Simulation summary

Task: estimate the r2SCAN+rVV10 result for HF adsorbed at 1.0 nm⁻² on hydroxylated bixbyite Y2O3(111) bearing 3.1 bridge-bonded OH per nm² (1.94 nm² cell).
Answer: vacuum level offset between the modified and unmodified surfaces (modified minus unmodified), referenced to the bulk-like region of the slab -0.07 eV

Task: estimate the r2SCAN result for Ru in Fm-3m (in tension along [100], other stresses relaxed) (remark: past the first instability in r2SCAN).
Answer: volumetric strain at a tensile strain of 22.5% 10.7 %, volumetric strain at a tensile strain of 25% 11.9 %, volumetric strain at a tensile strain of 27.5% 13.0 % and volumetric strain at a tensile strain of 30% 14.2 %

Task: estimate the r2SCAN+rVV10 result for the reaction SiHCl(g) + H* → SiH2Cl* (insertion in a surface bond) at a surface Si atom on hydrogen-covered 4H-SiC(11-20) (1.07 nm² cell).
Answer: TS distance between the two Si atoms that become bonded 2.40 Å, TS distance between the Si and H atoms that become bonded 1.61 Å, R(Si-H) in the transition-state geometry, bond broken 1.82 Å and ν_i(TS), lower bound 355 cm⁻¹

Task: estimate the TASK on r2SCAN geometries result for Ge (Fd-3m) with N on 1.56% of the Ge sites (6.8×10²⁰ cm⁻³) (periodic array of neutral dopants, at the undoped r2SCAN lattice, no spin-orbit coupling, conduction band edge taken at L) (remark: not checked against measurements; one dopant per cell can't show mixed charge states).
Answer: number of free carriers each dopant contributes to the host bands 0.00

Task: estimate the PBEsol result for randomly placed Cu atoms on Ru sites in RuAl in Pm-3m (11.8 per 100 lattice sites, or 24% of the Ru sites).
Answer: ρ 7.53 g/cc and volume dilatation referred to a perfect lattice of as many sites (uncertain by no less than 0.5 percentage points) -0.4 %

Q: What does LAK on r2SCAN geometries give for an O atom (bonded to 2 Ga and 2 Zn; 3.02 Å from the defect) at an O vacancy (charge +2; the missing O was bonded to 1 In, 2 Ga and 1 Zn; nearest metals In at 2.3 Å, Zn at 2.3 Å, Ga at 2.4 Å, Ga at 2.7 Å and Ga at 2.9 Å) in amorphous InGaZnO4 (a-InGaZnO4) (remark: such values missed their lab check; a learned potential made the glass; includes a lasting rearrangement of the glass)?
A: The oxygen-17 quadrupolar coupling C_Q is -2.06 MHz.

Q: What does rev-vdW-DF2 on r2SCAN+rVV10 geometries give for one Re atom on free-standing graphene with a N-substituted C monovacancy (3 N atoms replacing the rim atoms) (remark: the same calculation in r2SCAN+rVV10 missed its lab check; a second code binds it more weakly; a lower state that displaces an atom of the sheet isn't counted)?
A: The maximum binding energy over all sites, relative to the free atom (positive = bound) is 4.67 eV.

Q: What does PBEsol (partly with r2SCAN force constants) + T-matrix and Boltzmann transport give for the As(P) defect in zinc-blende BP in F-43m (neutral, 1e20 defects/cm³) (remark: the same calculation in r2SCAN missed its lab check)?
A: The average inverse relaxation time for phonon-defect scattering at 1.5 THz (mass term only) is 0.083 ns⁻¹, the average inverse relaxation time for phonon-defect scattering at 2 THz (mass term only) is 0.29 ns⁻¹, the average inverse relaxation time for phonon-defect scattering at 3 THz (mass term only) is 2.0 ns⁻¹, the average inverse relaxation time for phonon-defect scattering at 4 THz (mass term only) is 11 ns⁻¹, the average inverse relaxation time for phonon-defect scattering at 6 THz (mass term only) is 160 ns⁻¹ and the average inverse relaxation time for phonon-defect scattering at 8 THz (mass term only) is 73 ns⁻¹.

Task: estimate the ωB97M-V//PBE0-D3(BJ) result for the gas-phase reaction Zr(vinyl)(OMe)3 → Zr(OMe)3 + vinyl (remark: not checked against measurements).
Answer: BDE_298 334.1 kJ/mol, ΔG (298 K, 1 bar) 281 kJ/mol, ΔG (500 K, 1 bar) 243 kJ/mol and ΔG (700 K, 1 bar) 205 kJ/mol

Q: What does r2SCAN on r2SCAN+rVV10 geometries give for a C atom (bonded to H, O and 2 C) of gaseous 1-dimethylamino-2-propanol (Hdmap) (isolated molecule)?
A: The ground-state q_Bader(C) is 0.66 e and the Q_Bader of C (final state, incl. core-hole charge) is -0.54 e.

Q: What does DD-PBE0 give for interstitial O2 in a-InGaZnO with In:Ga:Zn = 1:1:2 (mean over sites beside voids, Fermi level at the conduction band minimum, against O2 gas) (remark: a learned potential made the glass; not checked against measurements, and a related check on crystals missed; without dispersion)?
A: The formation energy in charge state 0 is 0.96 eV, the formation energy in charge state -1 is -0.04 eV and the formation energy in charge state -2 is -0.98 eV.

Q: What does r2SCAN+rVV10 give for a (001)-oriented SrRuO3/P4mm-PbZr0.5Ti0.5O3/SrRuO3 heterostructure with RuO2-terminated electrodes under short-circuit boundary conditions (17 cation planes thick, ending in PbO, ordered alloy, cubic perovskite SrRuO3 strained to fit the film, abrupt single-domain model, at the interface that the polarization points away from) (remark: not checked against measurements)?
A: The film–electrode spacing, measured from the outermost cations to the first electrode plane is 2.32 Å, the rumpling of the electrode's first atomic plane is 0.12 Å, the QTAIM charge per unit area on the closer half of the electrode is 0.07 e/nm², the mean QTAIM charge of the outermost O atoms in the film is -1.04 e and the Δz_max of the film's O beyond its outermost cations is 0.39 Å.

Task: estimate the r2SCAN ΔSCF result for a Hf atom (bonded to 6 O at 2.04 to 2.43 Å; 3.2 Å into the amorphous HfO2 from the electrode's outer plane) in a stack of amorphous HfO2 capacitor with W(110) electrodes and 6.2 excess O atoms per nm² (remark: atoms' shifts narrowly missed their lab check; one small model of the interface; the stack has a lower, rebuilt form; a final state screened by an electron from the metal, up to 1 eV under the poorly screened one; the oxide's binding energies are probably too high).
Answer: Hf 4f binding energy relative to gas-phase HfF4 (solid referenced to the Fermi level, gas to the vacuum level) -8.29 eV

Q: What does HSE06 (partly with r2SCAN force constants) + T-matrix and Boltzmann transport give for the Cu(i) defect in zinc-blende AlP (charge +1, no free-carrier scattering, 1e20 defects/cm³, 300 K, relaxation-time approximation) (remark: the same calculation in r2SCAN missed its lab check on dopants that give free carriers; the defect's scattering is probably a little low)?
A: The frequency at which the cumulative κ_L reaches 50% of its total is 3.3 THz and the phonon mean free path (MFP) at which cumulative κ reaches 50% of the total is 90 nm.

Q: What does ωB97M-V//PBE0-D3(BJ) give for the gas-phase reaction Al(C2H5)Br2 → AlHBr2 + C2H4 (remark: this method missed its lab check on main-group barriers)?
A: The Eyring activation enthalpy at 298 K (single step) is 151.6 kJ/mol.

Task: estimate the r2SCAN-D4//ωB97X-D3(BJ) result for gaseous GaH (name: gallium monohydride) (remark: not checked against measurements; more diffuse functions might bind the anion more).
Answer: AEA 0.30 eV and first VDE of the corresponding monoanion 0.30 eV